[r²SCAN] In-Ga-Zn oxide (amorphous, 1:3:6 metal atomic ratio), O atom (neighbours Ga at 1.88 Å (which has 5 O), Zn at 1.88 Å (4 O), Zn at 1.92 Å (4 O); 3.15 Å from the defect) at interstitial H (charge -1; as H on metal; nearest metals Zn at 1.6 Å, Zn at 1.9 Å, Zn at 2.7 Å, Ga at 2.9 Å and Zn at 3.3 Å) (remark: such values missed their lab check; a learned potential made the glass; usually not the lowest form at this charge; includes a lasting rearrangement of the glass): ¹⁷O QCC (C_Q) = 5.79 MHz, asymmetry parameter η of the electric field gradient tensor = 0.09
[HSE] C interstitial near the Al₂O₃/4H-SiC(0001) interface, C-face (0001̄) 4H-SiC/a-Al₂O₃ interface 2, 0.5 Å on the Al₂O₃ side, bonded to 1 C + 3 Si in the +2 state and to 2 Al + 1 C + 1 Si in the -4 state (remark: one site in one model; a metastable level; includes a wider rearrangement of the stack; involves a charge that breaks a bond of the interface's own; not converged with the cell's size; this method missed its lab check; includes rebonding): optical transition level for charge -1 → -2 above E_V of 4H-SiC = 2.58 eV, reorganization energy in the final charge state, q = -1 → -2 = 1.65 eV, ΔQ = (Σ m_i ΔR_i²)^½ between charge states -1 and -2 = 5.8 amu^½ Å
[rev-vdW-DF2//r2SCAN+rVV10] bare ZrN(100), etch step *NH2 + *NH → *N + NH3(g) (NH3 forming from NH2 and a neighbouring NH; once the site has reacted with 3 HF), 1.36 nm² cell (remark: not checked against measurements; its electronic state is in doubt; the initial surface may have a lower form): energy change of reaction through to fully separated products = 0.84 eV, E_rxn to the adsorbed product state = -0.65 eV
[DD-PBE0 on HSE06 geometries] monoclinic gallium oxide, point defect Mo_Ga, charge +2, spin 1/2, on the Ga site with 6 O at a mean 2.00 Å, about Cs symmetry, nucleus: Ga with 6 O at 1.91 to 2.11 Å, 3.14 Å from the atom with the most spin, mean of 2 alike: ⁶⁹Ga nuclear quadrupole coupling eQV_zz/h = 16.0 MHz, spin density integrated over the atom's Voronoi cell = 0.011 electrons
[rev-vdW-DF2] Al(N(CH3)2)3 adsorbed on Al/Sc-terminated Al3Sc(111) precovered with 5.4 I per nm², in-plane cell area 2.03 nm² (remark: the surface itself rearranges): adsorbate net charge from Bader charge analysis = -0.24 e, adsorption-induced work function change = -0.38 eV, highest harmonic wavenumber of the adsorbate = 3031 1/cm
[LAK on r2SCAN geometries] In-Ga-Zn oxide (amorphous, 1:1:4 metal atomic ratio), In atom (bonded to 5 O at 2.04 to 2.25 Å), quenched structure 6, no defects (remark: such values missed their lab check, which had only other elements; a learned potential made the glass; the sign means little, as η is near 1): ¹¹⁵In quadrupolar coupling constant C_Q = -266 MHz
[PBE0-D3(BJ)//ωB97X-D3(BJ)] the gas-phase protolysis MoO2Br2 + CH3CH2OH → MoO2(CH3CH2O)Br + HBr (remark: the same calculation in ωB97M-V missed its lab check on transition metals' reaction enthalpies): enthalpy change of the reaction at 298 K = 8.0 kJ mol⁻¹
[harmonic transition-state theory on r2SCAN+rVV10//rev-vdW-DF2] C₂H₅* → C₂H₄* + H* step on the (001) face of Al/Cu-terminated η2-CuAl, indexed with b < c < a (remark: the same calculation in rev-vdW-DF2 missed its lab check on barriers): base-10 logarithm of the forward reaction rate constant in s⁻¹ at 200 °C = -1.2, base-10 logarithm of the forward reaction rate constant in s⁻¹ at 300 °C = 1.1, base-10 logarithm of the forward reaction rate constant in s⁻¹ at 400 °C = 2.7, log10 of the reverse rate constant in s⁻¹ at 300 °C, per site at unit coverages = 3.4
[r²SCAN] wurtzite zinc oxide (P6₃mc, No. 186), Liᵢ–N_O pair, charge 0, Cs symmetry, local vibrational mode: the 2nd highest of 6 (remark: its lab check passed, but had no case like this): harmonic frequency ω = 629 1/cm, harmonic frequency ω with nitrogen-15 substituted for the defect's nitrogen-14 atom = 613 1/cm, harmonic vibrational wavenumber after ⁷Li → ⁶Li substitution of the defect Li atom = 633 1/cm
[optB88-vdW on rev-vdW-DF2 geometries] bare Ag(111) substrate, ordered monolayer of the amine C4H11N (R-NH2 → RNH2*, R = butyl), 2-molecule cell, 3.97 molecules/nm² (remark: not checked against measurements; noisy by about 0.05 eV): work function of the surface without the monolayer = 4.81 eV
[r2SCAN on r2SCAN+rVV10 geometries] fluorinated bixbyite Y₂O₃(111) at a bridging F coverage of 3.1 nm⁻², surface O atom (bonded to H and 3 Y; 0.7 Å below the adsorbate-free surface's top heavy atom) beside reacted hexafluoroacetylacetone (enol) (split into C5HF6O2 (on Y) and H (on O)), adsorbate coverage of 0.52 per nm² (remark: other products may be lower): atoms-in-molecules (AIM) charge on O in the ground state = -1.41 e, Bader charge on O in the core-hole state, including the charge of the hole = -0.87 e
[rev-vdW-DF2] H loss from N(CH₃)₂* to give CH₃NCH₂* and H* on the Al-terminated (110) facet of Al₃Ti already carrying 11.4 C adatoms per nm², in-plane cell area 1.4 nm² (remark: this method missed its lab check on clean surfaces' barriers; the barrier may be too high, as the path starts above the reactants' lowest state; the surface itself rearranges; may include a further rebuilding of the surface): transition-state energy relative to that on the clean surface, both referenced to the gas phase = -1.15 eV
[DD-PBE0 on HSE06 geometries] m-hafnium oxide, V_O–W_Hf pair, charge -2, spin 1, on the O site with 3 Hf at a mean 2.08 Å, about C1 symmetry, nucleus: O with 3 Hf at 2.05 to 2.12 Å, 3.31 Å from the atom with the most spin (remark: the ground state is unsure): ¹⁷O isotropic hyperfine coupling constant = -4.11 MHz, electron–nuclear dipolar coupling constant T for ¹⁷O (A∥ = A_iso + 2T) = -1.49 MHz, ¹⁷O quadrupole coupling constant = -0.53 MHz, spin density integrated over the atom's Voronoi cell = 0.030 electrons
[r2SCAN + T-matrix and Boltzmann transport] rutile tin dioxide, point defect Liᵢ, charge state +1, free-carrier scattering neglected, defect concentration 1 × 10²⁰ cm⁻³ (remark: this method missed its lab check on dopants that give free carriers; the defect's scattering is probably a little low): average inverse phonon lifetime due to defects at 1.5 THz = 0.74 ns⁻¹, average inverse phonon lifetime due to defects at 2 THz = 3.0 ns⁻¹, average inverse phonon lifetime due to defects at 3 THz = 22 ns⁻¹, average inverse phonon lifetime due to defects at 4 THz = 29 ns⁻¹, average inverse phonon lifetime due to defects at 6 THz = 46 ns⁻¹, average inverse phonon lifetime due to defects at 8 THz = 63 ns⁻¹
[harmonic transition-state theory on r2SCAN+rVV10//rev-vdW-DF2] H transfer from CH₃OH* to Me-amd* to form HMe-amd* and CH₃O* on Co(0001), HMe-amd: N,N'-dimethylacetamidine, Me-amd: N,N'-dimethylacetamidinate (remark: the same calculation in rev-vdW-DF2 missed its lab check on barriers): log10 of the forward rate coefficient in s⁻¹ per surface site at 200 °C, for unit coverages of the reactants = 10.8, log10 of the forward rate coefficient in s⁻¹ per surface site at 300 °C, for unit coverages of the reactants = 10.9, log10 of the forward rate coefficient in s⁻¹ per surface site at 400 °C, for unit coverages of the reactants = 11.0, log10 of the reverse rate constant in s⁻¹ at 300 °C, per site at unit coverages = 8.3
[RPBE//r2SCAN+rVV10] (101) surface of α-cristobalite SiO₂ with a single-silanol density of 4.9 nm⁻², etch step (*O)SiF(CH3)2 + HF(g) + H2O(g) → *OH + H2O(g) + SiF2(CH3)2(g) (HF breaking the last Si-O back bond, with H2O as the proton's relay), simulation cell of 1.63 nm² (remark: r2SCAN+rVV10 missed its lab check on barriers): ΔE‡ relative to the adsorbed reactants = 1.21 eV, ΔE‡ measured from the separated reactants = 0.47 eV, reverse activation energy relative to the adsorbed products = 1.17 eV, overall activation barrier including desorption (largest uphill energy difference from any state to a later one) = 1.21 eV